First-principles data

compound & symmetry & system & theory & remark & result \\
\hline
UAg₂Tl₂Se₄ & #12 & (010) surface, 6.3 Å slab & DFT (LDA) & - & magnetic moment 0.01 μB/atom \\
HfCrAl₆ & #123 & neutral Cr_Hf defect, 32-atom host supercell & MS-PBEl & - & density of states within about 0.4 eV of the Fermi level 0.371 states/eV per atom; spin polarisation near the Fermi level -16.05 %; net spin moment of the cell 10.94 μB; largest spin moment on one atom 2.651 μB \\
Cd₆S₂SeTe₃ & #156 & - & hybrid DFT (HSE06) & - & lattice constant a 4.429 Å; lattice constant c 21.78 Å \\
MgB₂F₈ & #12 & - & rVV10 & doubtful & hole mass (harmonic mean over directions) 7.612 m_e \\
CaMnIn₅ & #123 & neutral V_In defect (11-fold site), 28-atom host supercell & DFT (r2SCAN) & - & density of states within about 0.4 eV of the Fermi level 0.445 states/eV per atom; spin polarisation near the Fermi level -0.71 %; net spin moment of the cell 0.204 μB; largest spin moment on one atom 4.002 μB \\
Pt₂SSe₃ & - & neutral V_Se defect (site 2 of 6) in a sheet, 36-atom host supercell & hybrid DFT (HSE06) & - & calculated widest gap near the Fermi level 0.892 eV; calculated gap between filled and empty levels 0.892 eV \\
MgHfZrPd & P4mm & (110) surface, 6.9 Å film & DFT (r2SCAN) & - & calculated band gap 0.00 eV \\
L10 PdCd & - & (110) surface, 4.2 Å slab & mBEEF & - & work function 4.25 eV \\
La₂AgIr₃Ge₄ & #21 & neutral Ge_Ir defect (4-fold site), 30-atom cell, μi = μi(pure element) & vdW-DF-C09 & doubtful: it includes the strain energy of another functional's geometry & formation energy -0.15 eV \\
AgGaSn2 & P4/mmm & Ge substituting for Sn, 25% Ge & PBEsol+SOC & - & density of states within about 0.4 eV of the Fermi level 0.360 states/eV per atom \\
W₃NbMo₂Pt₂ & #24 & - & DFT-PBEsol & - & density of states within about 0.4 eV of the Fermi level 0.874 states/eV per atom \\
Li₄Cl₃Br & #221 & neutral V_Li defect (next to 6 Cl), 32-atom host supercell & DFT-PBEsol & - & mean outward shift of the defect site's first shell of neighbours 0.100 Å; largest shift of a host atom 0.102 Å \\
Sr₂Pd₃AsP₂ & #71 & neutral V_Sr defect (next to 4 As, 2 P and 8 Pd), 32-atom host supercell & DFT (r2SCAN) & - & mean outward shift of the defect site's first shell of neighbours -0.012 Å; largest shift of a host atom 0.080 Å \\
Y4SnC2Bi & P-6m2 & neutral C vacancy, 32-atom cell, from the pure elements & PET-OMAD-S (machine-learned potential) & - & formation energy 1.18 eV \\
Ti3AlC & R-3m & In substituting for Al, 1 in 7 & hybrid DFT (HSE06) & - & density of states within about 0.4 eV of the Fermi level 0.450 states/eV per atom \\
vanadium aluminium carbide (V₂AlC) & #160 & - & PET-MAD-S 1.6 (machine-learned potential) & - & lowest optical phonon at the zone centre (negative if imaginary) 177.7 cm⁻¹ \\